{"compound": "ZrSc5N6", "space_group": "C2/m", "method": "r2SCAN", "field gradient Vzz (Zr) [×10²¹ V/m²]": -0.21, "field gradient's asymmetry (Zr)": 0.12, "quadrupole coupling size (Zr) [MHz]": 0.901, "highest NQR line (Zr) [MHz]": 0.270}
{"compound": "ZrSe2S", "space_group": "P21/m", "method": "r2SCAN+rVV10", "field gradient Vzz (Zr) [×10²¹ V/m²]": 1.70, "field gradient's asymmetry (Zr)": 0.82, "quadrupole coupling size (Zr) [MHz]": 7.24, "highest NQR line (Zr) [MHz]": 1.97, "field gradient Vzz (S) [×10²¹ V/m²]": -1.72, "field gradient's asymmetry (S)": 0.94}
{"compound": "Pt(NO3)2", "space_group": "P21/c", "method": "r2SCAN+rVV10", "field gradient Vzz (N) [×10²¹ V/m²]": -2.11, "field gradient's asymmetry (N)": 0.88, "quadrupole coupling size (N) [MHz]": 1.04, "highest NQR line (N) [MHz]": 1.01}
{"compound": "PdTeBrCl", "space_group": "P-1", "method": "r2SCAN+rVV10", "field gradient Vzz (Te) [×10²¹ V/m²]": 58.4, "field gradient's asymmetry (Te)": 0.26, "field gradient Vzz (Br) [×10²¹ V/m²]": -17.9, "field gradient's asymmetry (Br)": 0.66, "quadrupole coupling size (Br) [MHz]": 134, "highest NQR line (Br) [MHz]": 71.6}